Computed values

With hybrid DFT (HSE06), we obtain for substitutional P on the Se site (P_{Se}) in Se1 Zn1 (minimum-energy configuration at every charge state) (remark: not checked against measurements) a (+/0) donor level above the valence band of 0.36 eV, a pressure coefficient of the energy separation from the VBM up to the (+1/0) level of -126 meV/GPa and a shift per unit pressure of the (+1/0) trap depth measured from the conduction band edge, EC − ET of 199 meV/GPa.